Simulation summary

r2SCAN+rVV10 gives the ligand transfer F* + Ga(NMe2)3 → NMe2* + GaF(NMe2)2, which hands NMe2 to a top Hf atom (originally bonded to 5 F and 3 O) on fluorinated (-111) surface of monoclinic HfO2 with 18.3 F atoms per nm² (1.31 nm² slab cell) (remark: the starting site has a lower form; the surface is metastable, as it has a lower form) a length of the new N-Hf bond in the product of 1.98 Å.

HSE06-D3(BJ)//r2SCAN+rVV10 gives the etch step *Ga + *OH + HCl(g) → *Ga-Cl + H2O(g) (HCl turning OH into H2O) on hydroxylated β-Ga2O3(010), with 5.8 terminal OH and 5.8 bridging OH per nm² (A_cell = 1.37 nm²) a theoretical gap of the thin slab with its surface states (before the step) of 4.62 eV, a highest occupied level of the slab (before the step, relative to vacuum) of -7.80 eV, a lowest unoccupied level of the slab (before the step, relative to vacuum) of -3.18 eV, a theoretical gap of the thin slab with its surface states (after the step, with any gaseous product gone) of 4.36 eV, a highest occupied level of the slab (after the step, with any gaseous product gone, relative to vacuum) of -8.11 eV and a lowest unoccupied level of the slab (after the step, with any gaseous product gone, relative to vacuum) of -3.75 eV.

r2SCAN+rVV10 gives SiH(NMe2)3 adsorbed on bare α-quartz SiO2(0001), closed by siloxane bridges (molecularly adsorbed at 0.70 per nm²) (remark: not checked against measurements) an adsorption energy (negative if bound) of -0.54 eV.

DD-PBE0 on HSE06 geometries gives Mg at the Al position in sapphire (Al2O3) (charge +1, spin 1, about C1 symmetry, nucleus: O with 3 Al at 1.84 to 1.92 Å and 1 Mg at 1.96 Å, 4.25 Å from the atom with the most spin) an isotropic ¹⁷O hyperfine coupling a of -5.94 MHz, an axial ¹⁷O hyperfine coupling b (A∥ = a + 2b) of -6.81 MHz and a net spin on the atom (in its Voronoi cell) of 0.074 electrons.